Calculated properties

Calculations on Zn substituting for Pt in Hf4PtPd [P4/mmm] (1 in 4) with PBEsol yield a density of states within about 0.4 eV of the Fermi level of 0.630 states/eV per atom.
With SCAN+rVV10, we obtain for indium substituting for gallium in Ca5Ga2Al [Fmmm, #69] (1/8 substitution) a density of states within about 0.4 eV of the Fermi level of 0.775 states/eV per atom.
Calculations on a neutral silver-on-antimony antisite in Au2AgInSb [P3m1, #156] (30 atoms per supercell) with PBEsol yield a density of states within about 0.4 eV of the Fermi level of 0.348 states/eV per atom.
With r2SCAN, we obtain for titanium substituting for tantalum (site 3 of 3) in HfTa5C6 [C2/m, #12] (1/15 substitution) a density of states within about 0.4 eV of the Fermi level of 0.266 states/eV per atom.
Calculations on CsHg [P-1, #2] with PBEsol yield a density of states within about 0.4 eV of the Fermi level of 0.701 states/eV per atom.
With PBEsol, we obtain for Ti8ZnSb2 [C2/m, #12] a density of states within about 0.4 eV of the Fermi level of 1.140 states/eV per atom, a shear modulus (Hill average) of 36.34 GPa, a Young's modulus (Hill average) of 98.66 GPa, a Poisson's ratio (Hill average) of 0.357, a longitudinal speed of sound in a polycrystal of 5.172 km/s and a transverse speed of sound in a polycrystal of 2.436 km/s.
Calculations on Sn2PSe2 [C2/m, #12] with rev-vdW-DF2 yield a density of states within about 0.4 eV of the Fermi level of 0.264 states/eV per atom.
With PBEsol, we obtain for a neutral tin-on-indium antisite (site 2 of 7) in Ag3In7Sn2 [P3m1, #156] (36 atoms per supercell) a density of states within about 0.4 eV of the Fermi level of 0.398 states/eV per atom.
Calculations on silver substituting for nickel (site 2 of 4) in MnPt2Ni5 [Pmmm, #47] (1/20 substitution) with PBEsol yield a density of states within about 0.4 eV of the Fermi level of 1.373 states/eV per atom, a spin polarisation near the Fermi level of -16.30 %, a net spin moment of the cell of 25.29 μB and a largest spin moment on one atom of 3.179 μB.
Calculations on SrCa3Ag8Al8 [I4mm, #107] with PBEsol yield a density of states within about 0.4 eV of the Fermi level of 0.497 states/eV per atom and an energy of mixing from SrAg2Al2 and CaAg2Al2 in the P4/nmm structure of 0.648 meV/atom.
Calculations on zirconium substituting for hafnium (site 1 of 2) in Hf2CSe [R3m, #160] (1/14 substitution) with r2SCAN yield a density of states within about 0.4 eV of the Fermi level of 0.165 states/eV per atom.
Calculations on a neutral V-on-Pd antisite (site 2 of 4) in V2Pd9Bi [P4/mmm] (24-atom cell) with PBEsol yield a density of states within about 0.4 eV of the Fermi level of 1.006 states/eV per atom, a spin polarisation near the Fermi level of 22.58 %, a net spin moment of the cell of 2.075 μB and a largest spin moment on one atom of 0.570 μB.
Calculations on a neutral aluminum-on-manganese antisite in MnCu4ZnAl2 [P4/mmm, #123] (32 atoms per supercell) with r2SCAN yield a density of states within about 0.4 eV of the Fermi level of 0.300 states/eV per atom, a spin polarisation near the Fermi level of -21.94 %, a net spin moment of the cell of 10.96 μB and a largest spin moment on one atom of 3.634 μB.
Calculations on Pb substituting for In (site 2 of 3) in Ni6AuIn4Bi [P-6m2] (1 in 12) with r²SCAN+SOC yield a density of states within about 0.4 eV of the Fermi level of 0.522 states/eV per atom.
Calculations on a neutral vacancy on the niobium sublattice (next to 1 C and 5 N) in Nb3CN2 [Cmc2_1, #36] (24 atoms per supercell) with HSE06 yield a density of states within about 0.4 eV of the Fermi level of 0.254 states/eV per atom.
Calculations on tin substituting for platinum (site 1 of 2) in Pt2Al [Pnma, #62] (1/16 substitution) with HISS yield a density of states within about 0.4 eV of the Fermi level of 0.207 states/eV per atom.